[PET-OMAD-S (machine-learned potential)] monoclinic SSeSn (C2/c), 2D form, 1-layer (remark: doubtful: it includes the strain energy of another functional's geometry): ΔEf = -0.38 eV per atom
[HSE06 hybrid DFT] Sc3As2 (Pnma) (remark: doubtful: it includes the strain energy of another functional's geometry): ΔEf = -1.34 eV per atom
[DFT (PBEsol)] MgHgGa2Al2S6Se2 (P1): ΔEf = -0.84 eV per atom
[r2SCAN meta-GGA] orthorhombic CCrMn2 (Cmcm): ΔEf = 0.18 eV per atom
[HSE06 hybrid DFT] Nb2Ru2CN (Imma): ΔEf = -0.56 eV per atom
[DFT (PBEsol)] tetragonal Br5ClCs2Ir (I4mm): ΔEf = -1.17 eV per atom
[r²SCAN+rVV10] monoclinic Rh3Sn4 (C2/m) (remark: doubtful: it includes the strain energy of another functional's geometry): ΔEf = -0.46 eV per atom
[DFT-LDA] Rh2NiAl3 (P4/mmm) (remark: doubtful: it includes the strain energy of another functional's geometry): ΔEf = -0.94 eV per atom
[HSE06 hybrid DFT] La3N2S (P-3m1) (remark: doubtful: it includes the strain energy of another functional's geometry): ΔEf = -1.73 eV per atom
[DFT (PBEsol)] Nb4Mn4Ru4Al3Ga (P-43m): ΔEf = -0.38 eV per atom
[DFT (PBEsol)] hexagonal Ni6Si6Zr (P6/mmm): ΔEf = -0.67 eV per atom
[DFT (PBEsol)] Ca6SbP5 (P31m): ΔEf = -1.05 eV per atom
[MS-B86bl] FeCoPtNi (I-4m2) (remark: doubtful: it includes the strain energy of another functional's geometry): ΔEf = -0.19 eV per atom
[HSE06 hybrid DFT] hexagonal In2IrZn (P63/mmc) (remark: doubtful: it includes the strain energy of another functional's geometry): ΔEf = -0.27 eV per atom
[PET-OMat-S (machine-learned potential)] monoclinic Ba4Bi5PbSn (Pm): ΔEf = -0.64 eV per atom
[r²SCAN+SOC] Au9Cu (P2/m) (remark: doubtful: it includes the strain energy of another functional's geometry): ΔEf = 0.00 eV per atom